Simulation summary

Formula & Symmetry & System & Theory & Result \\
\hline
B8PAs6Sb & Cm & - & r2SCAN & cell parameter a 14.85 angstrom; unit cell dimension b 3.402 angstrom; c lattice constant 11.28 angstrom \\
V4C3 & R-3m & (10-11) surface, 7.5 Å film & HSE06 & theoretical band-gap energy 0.00 eV \\